According to HSE06, Zn2MgBaBr8 in P-3 has a calculated least direct gap of 4.88 eV, a calculated band gap with spin-orbit coupling of 4.70 eV and a calculated least direct gap with spin-orbit coupling of 4.70 eV.
According to r2SCAN, MoCaBa2O6 in C2/m has a calculated least direct gap of 2.59 eV.